First-principles data

crystal; space group; system; theory; remark; result
Hf7C5Cl4; P-3m1; -; r²SCAN, for the best-conducting or the mean polarisation; above a zero of ε1 at 1.90 eV that is too damped to count; energy of the lowest plasmon for the best-conducting or the mean polarisation 21.55 eV
PaBO4; I41/amd; -; DFT (r2SCAN); -; "density 7.73 g/cm³; cohesive energy 7.28 eV/atom"
La2CuSi3; P-6m2; -; DFT (r2SCAN); -; "density 5.49 g/cm³; energy above competing phases 97 meV/atom; cohesive energy 5.01 eV/atom; states at Fermi level 0.47 per eV per atom"
Y5Ga2Pb13; I4/m; no spin; DFT (r2SCAN); -; "density 9.89 g/cm³; cohesive energy 3.52 eV/atom; states at Fermi level 0.569 per eV per atom"
chalcopyrite BeSiP2 (1 1 0); -; -; DFT (r2SCAN); -; ionization energy 5.84 eV
Li6Cr3Be2Si6F6; I4/mmm; -; DFT (r2SCAN); -; "density 3.61 g/cm³; cohesive energy 4.25 eV/atom"
ScSiO2N; C2/m; -; DFT (r2SCAN); -; "shear modulus 95 GPa; Young's modulus 243 GPa"
(NO2)B2F7; C2; -; the Bethe-Salpeter equation for an X-ray absorption spectrum (on r²SCAN's bands); -; cross-section at the first peak of the O K edge by the Bethe-Salpeter equation 7.88 Mb
GaAlF6; R-3; temperature: 300, grain: 20, mass of: Ga, mass: 27.0; Boltzmann equation in r²SCAN, with Ga's mass set to 27; -; mean lattice thermal conductivity in grains of 20 nm at 300 K by the Boltzmann equation in r2SCAN, with one element's mass changed 7.84 W/(m K)
Li2Ge2Te3; R-3m; -; HSE06+D3; -; energy of formation -0.49 eV/atom
LiMgCoB6; Pmma; -; DFT (PBEsol); -; "shear modulus 126 GPa; Young's modulus 308 GPa"
Cs2MgHgBr6 (2 1 0); Fm-3m; -; r²SCAN+rVV10; -; surface energy 0.21 J/m2
VRu2Rh8Ir; I4/mmm; -; DFT (r2SCAN); -; "width of the hyperbolic range of photon energy 0.00 eV; chroma C* 2; lightness L* 91; redness a* 0.00; yellowness b* 2; least plasma energy over polarisations 4.59 eV"
RuP; P-1; -; DFT (r2SCAN); -; volume 13.5 Å³/atom
PbAs2O6; P-31m; -; DFT (r2SCAN); -; bulk modulus 130 GPa
CdAs2 (1 0 0); I4122; -; r²SCAN+rVV10; -; surface energy 0.69 J/m2